Computed values

1. wolframite-type ScTaO4 in P2/c, +1% uniaxial strain along [100]: r2SCAN meta-GGA volume 12 Å³ per atom
2. CsLiCdO2 in P3m1: optB86b-vdW volume 17 Å³ per atom
3. VMo2 in Cmcm: r2SCAN meta-GGA volume 15 Å³ per atom
4. Zr2CN4 in P-3m1: optB88-vdW volume 13 Å³ per atom